an O vacancy near the interface of SiO2 on the polar faces of 4H-SiC (model 3) (1.7 Å into the amorphous SiO2 from interface 2, the C face, (000-1), of 4H-SiC against SiO2, at a site bonded to 2 Si, Fermi level at the VBM of 4H-SiC, against O2 molecules) was studied in HISS (remark: one site in one model; not checked against measurements), where its formation energy, charge state 0 equals 5.86 eV.
interstitial oxygen in amorphous indium zinc oxide (In:Zn = 2:1) (at a site where it rests at charge 0 as a peroxide ion, with O bonded to In at 2.22 Å, In at 2.25 Å, and O bonded to In at 2.22 Å, In at 2.31 Å, Zn at 2.40 Å, Fermi level at the conduction band minimum, against ½O2) was studied in DD-PBE0 (remark: a learned potential made the glass; not checked against measurements, and a related check on crystals missed; one site in one model), where its formation energy of the defect in the 0 charge state equals 0.73 eV and its formation energy of the defect in the -2 charge state equals -0.99 eV.